crystal & space group & system & method & remark & result \\
\hline
cubic Mo2TaZr & Fm-3m & fixed ZrTaNb2 cell & DFT (LDA) & - & electronic DOS in a window of about ±0.2 eV centered on the Fermi energy 1.224 states/eV per atom; average Fermi velocity 4.966 10⁵ m/s \\
Hf2ZrN2 & R-3m & - & DFT-PBEsol & - & lowest zone-centre optic mode frequency (negative when imaginary) 89.33 cm⁻¹; basal-plane resistivity due to electron-phonon scattering at 300 K 53.56 μΩ·cm; phonon-limited resistivity along the c axis at 300 K 28.64 μΩ·cm; total EPC strength λ 0.351; electron mean free path (EMFP) at 300 K 5.646 nm \\
Mg2CdZnS4 & R3m & - & DFT-PBEsol & - & electron effective mass 0.28 m_0 \\
monoclinic Hg2Ge2P3Sb & C2 & fixed Cd2Ge2P3Sb cell & DFT (r2SCAN) & - & lowest zone-centre optic mode frequency (negative when imaginary) 29.50 cm⁻¹ \\
Sc3HfGa2C2 & P3m1 & - & mBEEF & - & electronic DOS in a window of about ±0.2 eV centered on the Fermi energy 0.411 states/eV per atom \\
tetragonal RuNb2 & I4/mmm & - & rMS-RPBEl & - & electronic DOS in a window of about ±0.2 eV centered on the Fermi energy 0.857 states/eV per atom; average Fermi velocity 4.127 10⁵ m/s \\
monoclinic Si2GeSn & Cm & - & rMS-RPBEl & - & volume 19.3 A^3/atom \\
rhombohedral Hf2FeLiO6 & R3 & - & Hartree-Fock & without LO-TO splitting & highest-frequency Γ mode without LO–TO splitting 765 cm⁻¹ \\
Cs3TlF4 & R3m & +1% biaxial strain in the (0001) plane & RS-DDH & - & calculated band gap 6.94 eV \\
Cs2KCl3 & P-3m1 & on the lattice of Cs2KBr3 & hybrid DFT (HSE06) & - & calculated minimum direct band gap 5.770 eV \\
MgCdMn4Te6 & P3m1 & - & MS0 & not the ground state & hole conductivity effective mass (directional harmonic mean) 0.257 m_0; largest local spin magnetic moment μ_spin 4.509 μB \\
RbLiZnO2 & P3m1 & on the lattice of KLiZnO2 & HLE17 & - & calculated minimum direct band gap 3.021 eV \\